Calculated properties

PBEsol on r2SCAN geometries predicts that Ag diffusion via vacancies in V$_2$N (space group P-31m, trigonal) (V-site substitutional–vacancy pair, vacancy also on the V site) (remark: not checked against measurements) has a binding energy of the solute–vacancy pair (positive values mean binding) of 0.53 eV.
optB86b-vdW on r2SCAN geometries predicts that Bi diffusion via vacancies in CoSi$_2$ (space group Fm-3m, cubic) (substituting for Si, as a complex with a vacant Si site) (remark: not checked against measurements; the host rearranges differently round the pair and the lone vacancy) has a binding energy of the solute–vacancy pair (positive values mean binding) of 1.32 eV.
optB86b-vdW on r2SCAN geometries predicts that Ta diffusion via vacancies in AlSc (space group Pm-3m, cubic) (substituting for Sc, as a complex with a vacant Sc site) (remark: not checked against measurements) has a binding energy of the solute–vacancy pair (positive values mean binding) of 0.18 eV.
DFT (r2SCAN) gives Mn diffusion via vacancies in TiSi$_2$ (space group Cmcm, orthorhombic) (on the Ti site, paired with a V_Ti, axes a < c < b) (remark: not checked against measurements) a binding energy of the solute–vacancy pair (positive values mean binding) of 0.04 eV.